First-principles data

Compound & Space group & Case & Method & Remark & Isotropic ¹⁷⁷Hf hyperfine coupling a [MHz] & Axial ¹⁷⁷Hf hyperfine coupling b (A∥ = a + 2b) [MHz] \\
\hline
monoclinic HfO2 & P21/c & N on O's site, charge +2, spin 1/2, on the O site with 3 Hf at a mean 2.08 Å, about C1 symmetry, nucleus: Hf with 7 O at 2.05 to 2.27 Å, 3.1 Å from the atom with the most spin & r2SCAN on HSE06 geometries & the isotropic part lacks core polarization & 18.1 & 1.51 \\